Simulation summary

crystal	space group	case	functional	remark	result
Nb6AlTe	Pm-3	-	r²SCAN	-	plasma energy ħω_p 2.9 eV; rms Fermi velocity √⟨v_F²⟩ 0.20 ×10⁶ m/s; ħω_ln 19 meV; Allen–Dynes root-mean-square phonon frequency ω<sub>2</sub> 20 meV; λ⟨(ħω)²⟩ 630 meV²; energy below which phonons contribute 50% of the EPC constant λ 19 meV
AlCrF6	R-3	at 600 K	r2SCAN+U	-	ω at 50% κ<sub>ph</sub> accumulation 104 cm⁻¹; ω at 90% κ<sub>ph</sub> accumulation 364 cm⁻¹
Ag<sub>4</sub>SeS	P4mm, tetragonal	-	r²SCAN	-	position of the strongest infrared absorption band 274 cm⁻¹; integrated IR intensity (strongest peak) 242 km/mol; total IR intensity 401 km/mol; highest polar longitudinal optical phonon frequency 286 cm⁻¹
Sc2Se3	C2/m	-	r2SCAN+SOC	The undoped crystal's own electrons and holes change the coefficient by 10 μV/K or more up to 10¹⁸ per cm³ at 900 K, and the second set's often at heavier doping and lower temperature too. Those values hang on the gap, and on giving electrons and holes the same relaxation time. r2SCAN usually makes a gap too narrow. HSE06 gives these bands a gap of 1.24 eV	n<sub>i</sub> at 600 K 2.6e+16 per cm³; n<sub>i</sub> at 900 K 7.2e+17 per cm³